First-principles data

an As vacancy near the interface of Al2O3 on As-terminated In0.5Ga0.5As(001), 9.7 Å into the In0.5Ga0.5As from interface 1, the upper As-terminated (001) face of In0.5Ga0.5As against Al2O3, at a site bonded to 2 Ga + 2 In | HSE06 (remark: one site in one model; shallow levels aren't counted) | stable charge from the valence band maximum to the conduction band minimum of In$_{0.5}$Ga$_{0.5}$As 1 e